HSE06 with spin-orbit coupling where it matters, over all directions predicts that praseodymium indate perovskite (remark: without spin-orbit coupling) has a conduction-band effective mass of 0.40 m₀.